Formula; Space group; System; Functional; Result
ThSi2; I41/amd; -; r2SCAN+SOC; N(E) within ~0.2 eV of E_F 0.648 states/eV per atom
PtTe; P63/mmc, hexagonal; (10-10)-oriented surface, film 18.3 angstroms in thickness; r2SCAN; N(E) within ~0.2 eV of E_F 0.503 states/eV per atom
Mg3P2; P-3m1, trigonal; (0001)-oriented surface, film 13.0 angstroms in thickness; PBEsol; surface energy γ 0.74 J m-2
LiSbS2; C2/c, monoclinic; -; HSE06; calculated bandgap 0.00 eV